orthorhombic CrNi$_{2}$Ru [Pmmn] | r2SCAN meta-GGA | largest magnetic moment from the spin density integrated over an atomic sphere: 2.34 Bohr magnetons
monoclinic Sc$_{4}$Mn$_{2}$Ga$_{3}$C$_{3}$ [C2/c] | r2SCAN meta-GGA | largest magnetic moment from the spin density integrated over an atomic sphere: 2.53 Bohr magnetons | altermagnetic stabilisation energy, min E$_{other}$ − min E$_{AM}$: -230 meV per magnetic atom
Y2Fe3Ge5 [Ibam] | r2SCAN meta-GGA | largest magnetic moment from the spin density integrated over an atomic sphere: 2.47 Bohr magnetons | altermagnetic stabilisation energy, min E$_{other}$ − min E$_{AM}$: -103 meV per magnetic atom
tetragonal Ti$_{4}$FeIr$_{3}$ [I4/mmm] | r2SCAN meta-GGA | largest magnetic moment from the spin density integrated over an atomic sphere: 2.31 Bohr magnetons